Calculated properties

A free-standing 1.07 nm thick (0001) film of Ru (space group P63/mmc) (5 atomic layers, with 7.9 N atoms/nm² adsorbed in an ordered layer on the top face) was studied in RPBE on rescaled r²SCAN geometries, where its density of states at the Fermi level (per atom of the conductor) equals 1.10 states/(eV atom).
Within LDA on r²SCAN+rVV10 geometries, a free-standing (001) film of 6 cation layers cut from polar orthorhombic (Pca21) Hf0.5Zr0.5O2 (polar axis c, Hf and Zr in alternate planes, with 3 H2O taken up on each face and 1 × (H⁺ taken off on the positive face and H⁺ added on the negative face) per 26 Å² cell) (remark: not checked against measurements) is found to have a surface energy (mean of both faces, relative to the crystal and free H2O at 0 K) of -1.1 J/m², an energy relative to the bulk monoclinic (P21/c) phase and free H2O at 0 K of -266.5 meV per cation and an energy of the crystal that it was cut from relative to the bulk monoclinic (P21/c) phase of 43.9 meV per cation.
the (212) twin boundary in rutile TiO2 was studied in r2SCAN meta-GGA (remark: from thin grains and few k-points, so it can be tenths of an eV off; the two grains' band edges are offset, which narrows the gap; may depend on the cell's size), where its highest occupied level relative to the bulk valence band maximum equals -0.13 eV and its lowest empty level relative to the bulk conduction band minimum equals 0.11 eV.
A substitutional silicon impurity at the aluminum site complexed with an aluminum-site vacancy in α-aluminium oxide (charge 0, spin 1, about C1 symmetry, nucleus: Al with 6 O at 1.82 to 2.00 Å, 1.94 Å from the atom with the most spin) was studied in r²SCAN on HSE06 geometries, where its quadrupole coupling eQVzz/h of ²⁷Al equals 3.29 MHz and its net spin on the atom (in its Voronoi cell) equals -0.006 electrons.
The reaction Mo(cht)(CO)3 → Mo(cht)(CO)2* + CO (Mo(cht)(CO)3 = tricarbonyl(cycloheptatriene)molybdenum) at a full inhibitor layer of trimethoxy(propyl)silane (bound by Si(nPr)(OMe)3 + H* → SiC5H13O2* + CH4O; 2.8 per nm²), less one molecule per cell, on non-crystalline SiO2 with 4.1 surface OH groups per square nanometer (in-plane cell area 1.45 nm²) was studied in rev-vdW-DF2//r²SCAN+rVV10 (remark: not checked against measurements; from a constrained structure, not a true saddle; one patch of a glass that a learned potential made; the slab has a lower form), where its transition-state energy (relative to the separated reactants) equals 0.71 eV, its activation barrier (from the adsorbed state) equals 1.58 eV and its shift of the transition-state energy by the inhibitor (inhibited less uninhibited surface, each at its best site) equals -0.12 eV.
Within r²SCAN molecular dynamics, a recoiling C atom in carbon (space group Fd-3m) (E_PKA = 39.1 eV, one run, T = 0 K, 184 atoms, CN = 4 (C), initial velocity along [-1 -0.52 -0.09], 43° off the PKA→bonded neighbor vector, impact parameter b = 0.8 Å to C 2.4 Å ahead) is found to have a kinetic energy of the struck atom (at 24.57 fs) of 0.27 eV, a kinetic energy of the struck atom (at 36.2 fs) of 0.51 eV, a kinetic energy of the struck atom (at 54.22 fs) of 0.66 eV, a kinetic energy of the struck atom (at 81.01 fs) of 0.30 eV, a kinetic energy of the struck atom (at 122.18 fs) of 0.51 eV and a kinetic energy of the struck atom (at 180.42 fs) of 0.63 eV.
a free-standing (111) film of 3 cation layers cut from polar orthorhombic (Pca21) HfO2 (polar axis c, with 4 H2O taken up on each face per 45 Å² cell) was studied in HSE06 on r²SCAN+rVV10 geometries (remark: not checked against measurements), where its energy of the crystal that it was cut from relative to the bulk monoclinic (P21/c) phase equals 72.4 meV per cation.
Within RPBE//r²SCAN+rVV10, the reaction aniline → C6H6N* + H* (by C-H scission, on the surface's metal atoms) on clean TiN(100) surface (in-plane cell area 1.16 nm²) (remark: not checked against measurements) is found to have a reaction energy (from the separated reactants to the adsorbed products, with the surface annealed) of 0.92 eV.
Within DD-PBE0, H_i in amorphous InGaZnO4 with a low mass density of 5.53 g/cm³ (site-averaged) (remark: a learned potential made the glass; not checked against measurements; leaves out levels buried in the valence band, so may be too shallow; some of its traps are shallow in r2SCAN, and may ionise in a larger cell) is found to have a filled Kohn-Sham defect level relative to the conduction band minimum (charge -1, as a hydroxyl beside two trapped electrons) of -1.97 eV.
Within r2SCAN meta-GGA, a free-standing 1.11 nm thick (111) film of iridium (space group Fm-3m) (slab of 5 atomic layers, ordered F adlayer (7.8 atoms/nm²) on the top surface) is found to have a relaxed interlayer spacing (layers 1 and 2 from the top) of 2.162 Å, a relaxed interlayer spacing (layers 2 and 3 from the top) of 2.232 Å and a relaxed interlayer spacing (layers 3 and 4 from the top) of 2.217 Å.
the gas-phase abstraction Mo(N(CH3)2)4 + H → Mo(CH3NCH2)(N(CH3)2)3 + H2 was studied in PBE0-D3(BJ)//ωB97X-D3(BJ) (remark: the same calculation in ωB97M-V missed its lab check on activation energies; part of the path wasn't followed, so the barrier may be higher), where its activation enthalpy at 298 K (from separated reactants, doublet path) equals -66.7 kJ/mol.
An In atom (neighbours O at 2.12, 2.12, 2.12, 2.18, 2.28 and 2.62 Å; nearest metal Zn at 3.24 Å) in amorphous indium-zinc oxide (1:1 In:Zn) (quenched sample no. 3, free of defects) was studied in r2SCAN meta-GGA (remark: not checked against measurements; a learned potential made the glass), where its initial-state In 1s binding-energy shift (relative to its element's mean in the defect-free film) equals 0.34 eV.